| compound | symmetry | system | theory | remark | work function [eV] |
|---|---|---|---|---|---|
| HfGe$_{2}$BiO$_{8}$ | I-4m2 | (100) surface plane, 3.4 Å thin film | mBEEF | doubtful | 7.4 |